Computed values

Y3S4 (Pm-3m) by r2SCAN → spin polarisation of the current, negative for the minority spin 0.00 %, lowest plasma frequency of any direction 3.87 eV, highest plasma frequency of any direction 3.87 eV, resistivity times mean free path 27.0 10⁻¹⁶ Ω m², resistivity times mean free path, along the best axis 27.0 10⁻¹⁶ Ω m², resistivity times mean free path, along the worst axis 27.0 10⁻¹⁶ Ω m²
rutile NbO2 (P42/mnm), (100) surface by r2SCAN → work function 4.9 eV
MoReOs6 (P-6m2) by r2SCAN → formation energy -0.1 eV/atom
RbB2AsO6 (R-3) by Boltzmann equation in r2SCAN → share of the lattice thermal conductivity that is tunnelling between modes at 300 K by the Boltzmann equation in r2SCAN 1.85 %, ratio of the best direction's lattice thermal conductivity to the worst's at 300 K by the Boltzmann equation in r2SCAN 4.97, lattice thermal conductivity in its worst direction at 300 K by the Boltzmann equation in r2SCAN 2.40 W/(m K), mean width of the phonons, as a share of their frequency, at 300 K by the Boltzmann equation in r2SCAN 0.97 %, mean lattice thermal conductivity in r2SCAN at 300 K 8.77 W/(m K)
MoSiO4 (Cc) by r2SCAN+U → formation energy -2.4 eV/atom
Fe3AlTe2 (P63/mmc) by r2SCAN → shear modulus 15 GPa, Young's modulus 39 GPa
orthorhombic Cs$_{2}$NaInSb$_{2}$ (Ibam, no. 72) by r2SCAN+rVV10 → bulk modulus 19 GPa
PbCdTe2 (I-42d) by HSE06 → calculated band gap 1.6 eV
orthorhombic Cr$_{2}$Al$_{4}$SiB$_{2}$ (Cmmm, no. 65), double counting: fixed, kelvin: 600, wavelength: 633 by r2SCAN+DMFT at 600 K with a fixed double counting, paramagnetic, from the conductivity under 0.5 eV → plasma energy of the conductivity under 0.5 eV by DMFT 6.93 eV
monoclinic CaGa$_{4}$O$_{7}$ (C2/c, no. 15), (100) facet by r2SCAN → surface energy 1.2 J/m2
trigonal Mg$_{3}$SiO$_{2}$ (P-3m1, no. 164) by a learned potential, on a structure that the potential relaxed and DFT didn't → volume by a learned potential, on a structure that it relaxed and DFT didn't 11.82 Å³ per atom, formation energy by a learned potential, on a structure that it relaxed and DFT didn't -1.960 eV per atom, energy above rivals by a learned potential, on a structure that it relaxed and DFT didn't 174 meV per atom
orthorhombic LaP$_{3}$N$_{6}$ (Pbca, no. 61) by HSE06 → calculated band gap 4.7 eV